Calculated properties

GaBiSe3(010) surface (space group P21/m) (3.9 Å film) was studied in GGA-PBEsol, where its ionization energy equals 5.8 eV. Within HSE06 hybrid DFT, MoTi3N2 (space group C2/m) is found to have a calculated band gap of 0.0 eV. Within GGA-PBEsol, CsReCl6 (space group R-3) is found to have a lowest optical phonon at the zone centre (negative if imaginary) of 42.59 cm⁻¹. Within vdW-DF3-opt2, a substitutional Ga impurity at the In site (Ga_In) (site 1 of 3) in beta-In2S3 (1 in 16) (remark: doubtful: it includes the strain energy of another functional's geometry) is found to have a substitution energy of 0.1 eV. Within r2SCAN+SOC, Zn2SrGeSi(100) surface (space group I4mm) (4.3 Å film) is found to have a calculated band gap of 0.0 eV. A free-standing 2D crystal of CrS2 (space group R3m) (3 layers) was studied in r2SCAN+D3(BJ), where its hole mass (harmonic mean over directions) equals 1.817 m_e. Within HSE06 hybrid DFT, a substitutional Sb impurity at the Ge site (Sb_Ge) (5-fold site) in NiLaGe3 (space group I4mm) (1 in 15) is found to have a substitution energy of 0.6 eV. Within GAM, CaO2 (space group Immm) is found to have a shear modulus (Hill average) of 41.63 GPa, a Young's modulus (Hill average) of 108.1 GPa, a Poisson's ratio (Hill average) of 0.298, a longitudinal speed of sound in a polycrystal of 6.940 km/s, a transverse speed of sound in a polycrystal of 3.720 km/s and an elastic Debye temperature of 522.5 K.